First-principles data

Within PBEsol+SOC, cubic Gd3ScO (space group Pm-3m) (biaxially strained by +2.4% in the (001) plane, cell otherwise fixed) (remark: not the ground state) is found to have a total magnetic moment per atom of 4.3 μB per atom. Co7Au (space group Fm-3m) was studied in HSE06 hybrid DFT, where its total magnetic moment per atom equals 1.8 μB per atom. Within WC, cubic CoMg (space group Pm-3m) is found to have a total magnetic moment per atom of 0.3 μB per atom. Within DFT-LDA, monoclinic Co2Fe3 (space group C2/m) ((001) in-plane biaxial strain of +2.4%) is found to have a total magnetic moment per atom of 2.2 μB per atom.